Calculations on n-type conduction in ScIrGe [Pnma, No. 62] with r2SCAN + spin-orbit coupling (remark: The undoped crystal's own electrons and holes change the coefficient by 10 μV/K or more up to 10²¹ per cm³ at 300 K, up to 10²¹ at 600 K and up to 10²¹ at 900 K, and the second set's often at heavier doping and lower temperature too. Those values hang on the overlap, and on giving electrons and holes the same relaxation time. HSE06 gives these bands no gap) yield a thermoelectric power at 600 K and a carrier density of 1e+18 cm⁻³ of -4 uV/K, a thermoelectric power at 600 K and a carrier density of 1e+19 cm⁻³ of -4 uV/K, a thermoelectric power at 600 K and a carrier density of 1e+20 cm⁻³ of -5 uV/K and a thermoelectric power at 600 K and a carrier density of 1e+21 cm⁻³ of -18 uV/K.

With r2SCAN + spin-orbit coupling, we obtain for holes in chalcopyrite LiInTe2 [I-42d] a thermoelectric power at 600 K and a carrier density of 1e+18 cm⁻³ of 594 uV/K, a thermoelectric power at 600 K and a carrier density of 1e+19 cm⁻³ of 397 uV/K, a thermoelectric power at 600 K and a carrier density of 1e+20 cm⁻³ of 213 uV/K and a thermoelectric power at 600 K and a carrier density of 1e+21 cm⁻³ of 78 uV/K.

Calculations on hole carriers in zinc blende BeTe with HSE06 + spin-orbit coupling yield a thermoelectric power at 600 K and a carrier density of 1e+18 cm⁻³ of 530 uV/K, a thermoelectric power at 600 K and a carrier density of 1e+19 cm⁻³ of 334 uV/K, a thermoelectric power at 600 K and a carrier density of 1e+20 cm⁻³ of 156 uV/K and a thermoelectric power at 600 K and a carrier density of 1e+21 cm⁻³ of 53 uV/K.

Calculations on hole carriers in BaHfF$_6$ [Cmme, No. 67] with HSE06 + spin-orbit coupling yield a thermoelectric power at 600 K and a carrier density of 1e+18 cm⁻³ of 782 uV/K, a thermoelectric power at 600 K and a carrier density of 1e+19 cm⁻³ of 584 uV/K, a thermoelectric power at 600 K and a carrier density of 1e+20 cm⁻³ of 387 uV/K and a thermoelectric power at 600 K and a carrier density of 1e+21 cm⁻³ of 199 uV/K.

With HSE06 + spin-orbit coupling, we obtain for hole carriers in Cu$_2$HgSnS$_4$ [Pmn2$_1$, No. 31] a thermoelectric power at 600 K and a carrier density of 1e+18 cm⁻³ of 638 uV/K, a thermoelectric power at 600 K and a carrier density of 1e+19 cm⁻³ of 444 uV/K, a thermoelectric power at 600 K and a carrier density of 1e+20 cm⁻³ of 260 uV/K and a thermoelectric power at 600 K and a carrier density of 1e+21 cm⁻³ of 110 uV/K.

With HSE06 + spin-orbit coupling, we obtain for electrons in Ag2InGaO4 [P-3m1] a thermoelectric power at 600 K and a carrier density of 1e+18 cm⁻³ of -446 uV/K, a thermoelectric power at 600 K and a carrier density of 1e+19 cm⁻³ of -252 uV/K and a thermoelectric power at 600 K and a carrier density of 1e+20 cm⁻³ of -95 uV/K.

With r2SCAN + spin-orbit coupling, we obtain for n-type conduction in Na$_2$BeB$_2$O$_5$ [C2/c, No. 15] a thermoelectric power at 600 K and a carrier density of 1e+18 cm⁻³ of -510 uV/K, a thermoelectric power at 600 K and a carrier density of 1e+19 cm⁻³ of -314 uV/K and a thermoelectric power at 600 K and a carrier density of 1e+20 cm⁻³ of -136 uV/K.

With r2SCAN + spin-orbit coupling, we obtain for hole carriers in YNbPd$_2$Sn$_2$ [Pmn2$_1$, No. 31] (remark: The undoped crystal's own electrons and holes change the coefficient by 10 μV/K or more up to 10¹⁹ per cm³ at 600 K and up to 10²⁰ at 900 K, and the second set's often at heavier doping and lower temperature too. Those values, of which some even have their sign reversed, hang on the gap, and on giving electrons and holes the same relaxation time. HSE06 gives these bands a gap of 0.54 eV) a thermoelectric power at 600 K and a carrier density of 1e+18 cm⁻³ of 6 uV/K, a thermoelectric power at 600 K and a carrier density of 1e+19 cm⁻³ of 388 uV/K, a thermoelectric power at 600 K and a carrier density of 1e+20 cm⁻³ of 281 uV/K and a thermoelectric power at 600 K and a carrier density of 1e+21 cm⁻³ of 128 uV/K.

Calculations on hole carriers in SbB$_2$O$_4$F [P3$_2$, No. 145] with r2SCAN + spin-orbit coupling yield a thermoelectric power at 600 K and a carrier density of 1e+18 cm⁻³ of 752 uV/K, a thermoelectric power at 600 K and a carrier density of 1e+19 cm⁻³ of 554 uV/K, a thermoelectric power at 600 K and a carrier density of 1e+20 cm⁻³ of 357 uV/K and a thermoelectric power at 600 K and a carrier density of 1e+21 cm⁻³ of 169 uV/K.

With r2SCAN + spin-orbit coupling, we obtain for hole carriers in NbP [I4$_1$md, No. 109] (remark: The undoped crystal's own electrons and holes change the coefficient by 10 μV/K or more up to 10²⁰ per cm³ at 300 K, up to 10²⁰ at 600 K and up to 10²¹ at 900 K, and the second set's often at heavier doping and lower temperature too. Those values, of which some even have their sign reversed, hang on the overlap, and on giving electrons and holes the same relaxation time. r2SCAN can close a real gap. HSE06 gives these bands no gap) a thermoelectric power at 600 K and a carrier density of 1e+18 cm⁻³ of -13 uV/K, a thermoelectric power at 600 K and a carrier density of 1e+19 cm⁻³ of -11 uV/K, a thermoelectric power at 600 K and a carrier density of 1e+20 cm⁻³ of 17 uV/K and a thermoelectric power at 600 K and a carrier density of 1e+21 cm⁻³ of 64 uV/K.

With HSE06 + spin-orbit coupling, we obtain for hole carriers in BiCdO$_2$Cl [P2$_1$/m, No. 11] a thermoelectric power at 600 K and a carrier density of 1e+18 cm⁻³ of 731 uV/K, a thermoelectric power at 600 K and a carrier density of 1e+19 cm⁻³ of 532 uV/K, a thermoelectric power at 600 K and a carrier density of 1e+20 cm⁻³ of 336 uV/K and a thermoelectric power at 600 K and a carrier density of 1e+21 cm⁻³ of 153 uV/K.

Calculations on n-type conduction in Ca$_3$AlAs$_3$ [Pnma, No. 62] with r2SCAN + spin-orbit coupling yield a thermoelectric power at 600 K and a carrier density of 1e+18 cm⁻³ of -504 uV/K, a thermoelectric power at 600 K and a carrier density of 1e+19 cm⁻³ of -308 uV/K and a thermoelectric power at 600 K and a carrier density of 1e+20 cm⁻³ of -130 uV/K.

Calculations on holes in Zr2Ni2AlSb [I-42d] with r2SCAN + spin-orbit coupling (remark: The undoped crystal's own electrons and holes change the coefficient by 10 μV/K or more up to 10¹⁹ per cm³ at 600 K and up to 10²⁰ at 900 K, and the second set's often at heavier doping and lower temperature too. Those values, of which some even have their sign reversed, hang on the gap, and on giving electrons and holes the same relaxation time. HSE06 gives these bands a gap of 0.71 eV) yield a thermoelectric power at 600 K and a carrier density of 1e+18 cm⁻³ of 115 uV/K, a thermoelectric power at 600 K and a carrier density of 1e+19 cm⁻³ of 572 uV/K, a thermoelectric power at 600 K and a carrier density of 1e+20 cm⁻³ of 392 uV/K and a thermoelectric power at 600 K and a carrier density of 1e+21 cm⁻³ of 201 uV/K.

With HSE06 + spin-orbit coupling, we obtain for electrons in rhombohedral YOF [R-3m] a thermoelectric power at 600 K and a carrier density of 1e+18 cm⁻³ of -720 uV/K, a thermoelectric power at 600 K and a carrier density of 1e+19 cm⁻³ of -522 uV/K, a thermoelectric power at 600 K and a carrier density of 1e+20 cm⁻³ of -323 uV/K and a thermoelectric power at 600 K and a carrier density of 1e+21 cm⁻³ of -128 uV/K.

With HSE06 + spin-orbit coupling, we obtain for hole carriers in CdZn$_4$Te$_4$S [Imm2, No. 44] a thermoelectric power at 600 K and a carrier density of 1e+18 cm⁻³ of 525 uV/K, a thermoelectric power at 600 K and a carrier density of 1e+19 cm⁻³ of 331 uV/K, a thermoelectric power at 600 K and a carrier density of 1e+20 cm⁻³ of 159 uV/K and a thermoelectric power at 600 K and a carrier density of 1e+21 cm⁻³ of 54 uV/K.

With r2SCAN + spin-orbit coupling, we obtain for hole carriers in MgCdSe$_2$ [Cm, No. 8] a thermoelectric power at 600 K and a carrier density of 1e+18 cm⁻³ of 652 uV/K, a thermoelectric power at 600 K and a carrier density of 1e+19 cm⁻³ of 455 uV/K, a thermoelectric power at 600 K and a carrier density of 1e+20 cm⁻³ of 263 uV/K and a thermoelectric power at 600 K and a carrier density of 1e+21 cm⁻³ of 104 uV/K.